Computed values

compound	system	functional	remark	result
O-deficient site (V_O) with added S close to the a-HfO2/a-In3GaZn2O8 interface	0.1 Å deep in a-HfO2, measured from interface 1	HSE06	one site in one model	net spin polarization N↑ − N↓ in charge state +1 1 μ_B; distance from the S atom to its nearest bonded neighbor, Zn, in the +1 charge state 2.295 angstrom; net atomic charge on the S atom from IAO population analysis, charge state +1 -0.44 e; max. Hirshfeld spin per atom (O, q = +1) 0.42 μ_B
dangling bond of Si3≡C• type near the SiO2 interface with both polar faces of 4H-SiC (model 3)	0.8 Å into the 4H-SiC from interface 2, the C face, (000-1), of 4H-SiC against SiO2, total charge 0, reaction: C• + H2 → C-H + H	HISS + transition-state theory with a kT/h prefactor	one path at one site in one model; the same calculation in HSE06 missed its lab check	log10 of the ZPE-corrected forward rate constant in s⁻¹ at 125 °C 5.7; log10 of the ZPE-corrected forward rate constant in s⁻¹ at 400 °C 8.9; log10 of the backward rate constant in s⁻¹, including ZPE correction, at 125 °C 5.4; log10 of the backward rate constant in s⁻¹, including ZPE correction, at 400 °C 8.7